Calculated properties

1. ordered Zr<sub>2</sub>Ga<sub>0.5</sub>Al<sub>0.5</sub> (P4/mcc), Sn atom occupying a Ga lattice site, 1 in 4: DFT (r2SCAN) electronic DOS in a window of about ±0.4 eV centered on the Fermi energy 0.972 states/eV per atom
2. BaPtGa (P2<sub>1</sub>3), neutral Ba self-interstitial, 24-atom cell: BEEF-vdW electronic DOS in a window of about ±0.4 eV centered on the Fermi energy 0.520 states/eV per atom
3. MoPt<sub>3</sub> (P6<sub>3</sub>/mmc): DFT-PBEsol electronic DOS in a window of about ±0.4 eV centered on the Fermi energy 0.810 states/eV per atom, G<sub>VRH</sub> 113.1 GPa, VRH-averaged elastic modulus E 301.1 GPa, elastic stiffness constant C<sub>11</sub> 473.9 GPa, elastic stiffness constant C<sub>12</sub> 227.1 GPa, elastic stiffness constant C<sub>13</sub> 194.4 GPa
4. Ni3Si (Pm-3m), Re substituting for Si, 25% Re: AM05 electronic DOS in a window of about ±0.4 eV centered on the Fermi energy 0.782 states/eV per atom
5. HfTi2PtAu2Al3 (Amm2): r2SCAN-L electronic DOS in a window of about ±0.4 eV centered on the Fermi energy 0.525 states/eV per atom
6. Ba<sub>2</sub>SrPd (Immm), Cd atom occupying a Pd lattice site, 11.1% Cd: optB88-vdW electronic DOS in a window of about ±0.4 eV centered on the Fermi energy 0.781 states/eV per atom
7. Au<sub>5</sub>In (R32): BLYP electronic DOS in a window of about ±0.4 eV centered on the Fermi energy 0.296 states/eV per atom
8. luzonite (Cu<sub>3</sub>AsS<sub>4</sub>), Mn atom occupying a Cu lattice site (site 1 of 2), 1 in 12: DFT-PBEsol electronic DOS in a window of about ±0.4 eV centered on the Fermi energy 0.337 states/eV per atom, spin polarization near E<sub>F</sub> 10.74 %, total spin moment per cell 2.174 Bohr magnetons, largest single-site spin moment (m<sub>max</sub>) 2.170 Bohr magnetons
9. Sc3Si2 (P4/mbm): r2SCAN+rVV10 electronic DOS in a window of about ±0.4 eV centered on the Fermi energy 0.816 states/eV per atom
10. PdAl (P2<sub>1</sub>3): DFT-PBEsol electronic DOS in a window of about ±0.4 eV centered on the Fermi energy 0.267 states/eV per atom
11. HfIr<sub>2</sub>In (I4/mmm): hybrid DFT (HSE06) electronic DOS in a window of about ±0.4 eV centered on the Fermi energy 0.164 states/eV per atom
12. HfTiNbTe<sub>6</sub> (Cm): r2SCAN+rVV10 electronic DOS in a window of about ±0.4 eV centered on the Fermi energy 0.503 states/eV per atom
13. NbMo3 (Fm-3m), Mn substituting for Mo (next to 8 Mo), 4.17% Mn: vdW-DF-cx electronic DOS in a window of about ±0.4 eV centered on the Fermi energy 0.572 states/eV per atom
14. MgAu<sub>8</sub>Ga<sub>2</sub> (C2/m): hybrid DFT (HSE06) electronic DOS in a window of about ±0.4 eV centered on the Fermi energy 0.211 states/eV per atom
15. ZrMnGe (Pnma): rev-vdW-DF2 electronic DOS in a window of about ±0.4 eV centered on the Fermi energy 0.822 states/eV per atom, spin polarization near E<sub>F</sub> 8.79 %, largest single-site spin moment (m<sub>max</sub>) 1.838 Bohr magnetons
16. Sr2MgPd4Sb3 (P-4m2), Bi substituting for Sb (5-fold site), 16.7% Bi: optB88-vdW electronic DOS in a window of about ±0.4 eV centered on the Fermi energy 0.445 states/eV per atom